Calculated properties

Compound & Case & Theory & Remark & Result \\
\hline
zincite (ZnO) & Re substitutional on Zn (ReZn), charge q = +3, electron spin 1, symmetry ≈ C_3v & PBEsol on HSE06 geometries & - & net unpaired spin on all oxygen atoms combined 0.55 electrons; net unpaired spin on all rhenium atoms combined 1.33 electrons; net unpaired spin on all zinc atoms combined 0.12 electrons \\
baddeleyite (ZrO$_2$) & Ru substitutional on Zr (RuZr), spin-1 center in the +2 charge state, symmetry close to C1 & HSE & the ground state is unsure & net unpaired spin on all oxygen atoms combined 0.61 electrons; net unpaired spin on all ruthenium atoms combined 1.38 electrons; net unpaired spin on all zirconium atoms combined 0.01 electrons \\